DFT results

DFT (PBE) run on Sc7Ni6Sb7 (space group R3) finished: calculated density = 6.36 g/cm3, formation energy ΔEcp relative to the most competing phases = 14 meV/atom, crystal binding energy relative to isolated atoms = 4.70 eV per atom, DOS at EF = 0.06 per eV per atom
r²SCAN+rVV10 run on Mn2TlAsTe (space group Cmcm) finished: calculated density = 6.74 g/cm3, crystal binding energy relative to isolated atoms = 3.37 eV per atom
r²SCAN+rVV10 run on CaY2Te4 (space group C2/m) finished: calculated density = 5.02 g/cm3, formation energy ΔEcp relative to the most competing phases = 3 meV/atom, crystal binding energy relative to isolated atoms = 4.74 eV per atom
r2SCAN meta-GGA run on Ba2SrHf2SnO9 (space group P-3m1) finished: calculated density = 7.66 g/cm3, formation energy ΔEcp relative to the most competing phases = 12 meV/atom, crystal binding energy relative to isolated atoms = 6.42 eV per atom
r2SCAN meta-GGA run on CaPd3Ga2 (space group Imma), non-spin-polarized finished: calculated density = 7.81 g/cm3, crystal binding energy relative to isolated atoms = 4.16 eV per atom, DOS at EF = 0.219 per eV per atom
r2SCAN meta-GGA run on PbTa2O6 (space group Amm2) finished: calculated density = 8.83 g/cm3, formation energy ΔEcp relative to the most competing phases = 35 meV/atom, crystal binding energy relative to isolated atoms = 6.71 eV per atom
r²SCAN+U run on LiBi4CoO8 (space group P-1) finished: calculated density = 8.82 g/cm3
r²SCAN+U run on KMnCl3 (space group Imma) finished: calculated density = 2.09 g/cm3; vs experimental value: KMnCl3 (tetragonal perovskite): density = 2.67 g/cm³ (flotation in toluene)